{"compound": "Zr8ZnN4", "space_group": "No. 87", "method": "r2SCAN", "volume per atom [Å³ per atom]": 16.2}
{"compound": "NbSr2N3", "space_group": "No. 15", "method": "r2SCAN", "volume per atom [Å³ per atom]": 17.7}
{"compound": "Hg5Br2", "space_group": "No. 15", "method": "r2SCAN+rVV10", "volume per atom [Å³ per atom]": 27.8}
{"compound": "Sc5SiSe4", "space_group": "I4/m", "method": "PBEsol", "volume per atom [Å³ per atom]": 19.7}